m-zirconium dioxide, complex of Sr on the Zr site and Ta on the Zr site, charge -2, spin 1/2, about C1 symmetry, nucleus: Ta with 7 O at 1.95 to 2.27 Å, part of the defect and with the most spin; hybrid DFT (HSE06) (remark: transition-metal guests' couplings missed their lab check; the orbital term is left out, and may be large; the isotropic part lacks core polarization; in a test radical the isotropic part was over 25% off the all-electron value); axial ¹⁸¹Ta hyperfine coupling b (A∥ = a + 2b): -67.1 MHz